a-InGaZnO<sub>4</sub> (cooling rate 3 K/ps), Ga atom (bonded to 4 O; 3.85 Å from the defect) at interstitial H (charge -1; as H on metal; nearest metals Zn at 1.8 Å, Zn at 2.0 Å, Ga at 2.0 Å, Ga at 2.8 Å and Zn at 3.1 Å) by r2SCAN (remark: such values missed their lab check; a learned potential made the glass; usually not the lowest form at this charge) → ⁷¹Ga quadrupole coupling constant (C_Q) 12.0 MHz, asymmetry parameter of the nuclear quadrupole interaction 0.78
amorphous In-Ga-Zn oxide (In:Ga:Zn = 1:3:2), Ga atom (bonded to 5 O at 1.84 to 2.16 Å), defect-free, quenched sample 4 by r²SCAN with semicore states (remark: such values missed their lab check; a learned potential made the glass) → ⁷¹Ga quadrupole coupling constant (C_Q) 23.9 MHz